Computed values

crystal; system; method; remark; result
the Si vacancy on Si/W-terminated C11b WSi2(103); ideal cut; PBEsol + transition-state theory with r²SCAN vibrations; "the same calculation in r2SCAN missed its lab check on pure metals' adatoms; this ideal face wouldn't be stable in equilibrium; may not be converged with the cell's size"; "lg(δD) for surface mass transport parallel to [010], δD in cm³/s, T = 100 °C, stoichiometric crystal -42.5; lg(δD) for surface mass transport parallel to [010], δD in cm³/s, T = 300 °C, stoichiometric crystal -31.4; lg(δD) for surface mass transport parallel to [010], δD in cm³/s, T = 400 °C, stoichiometric crystal -28.3"
Si surface vacancy on C11b MoSi2(103) with Mo/Si termination; unreconstructed surface; PBEsol + transition-state theory with r²SCAN vibrations; "the same calculation in r2SCAN missed its lab check on pure metals' adatoms; this ideal face wouldn't be stable in equilibrium; may not be converged with the cell's size"; "base-10 logarithm of the surface mass-transport coefficient δD in cm³ s⁻¹ across [010] at 100 °C, stoichiometric material -54.1; base-10 logarithm of the surface mass-transport coefficient δD in cm³ s⁻¹ across [010] at 300 °C, stoichiometric material -38.3; base-10 logarithm of the surface mass-transport coefficient δD in cm³ s⁻¹ across [010] at 400 °C, stoichiometric material -33.9"